DFT results

low-density amorphous InGaZnO₄ (5.53 g/cm³), In atom (bonded to 5 O; 3.88 Å from the defect) at an O vacancy holding one H (charge +1; as H on metal; the missing O was bonded to 3 Ga and 1 Zn; nearest metals Ga at 2.1 Å, Zn at 2.2 Å, Ga at 2.4 Å, Ga at 2.5 Å and Ga at 3.1 Å) by HSE06 on r2SCAN geometries (remark: such values missed their lab check, which had only other elements; a learned potential made the glass; the structure isn't a minimum in HSE06) -> ¹¹⁵In quadrupole coupling C_Q (eQV_zz/h) 76 MHz